Calculated properties

At the r²SCAN level, ZrSc2N2 (space group R-3m) shows a number of electrons outside the atoms per formula unit of 0.18.